DFT results

a Si dangling bond (backed by two Si and one O) with added F near the interface of HfO2/SiO2 on Si(001) (model 2) (0.6 Å deep in Si, interface 4, bottom Si(001)/SiO2 interface) was studied in HSE06 hybrid DFT (remark: one site in one model; the site was built around H, so may be tight; a lower structure may be missing; not checked against measurements), where its binding energy (positive if bound) relative to interstitial F 6.6 Å into the Si (Fermi level at the VBM of Si) equals 2.74 eV, its binding energy (positive if bound) relative to interstitial F 6.6 Å into the Si (Fermi level at mid-gap of Si) equals 3.50 eV and its binding energy (positive if bound) relative to interstitial F 6.6 Å into the Si (Fermi level at the CBM of Si) equals 3.55 eV.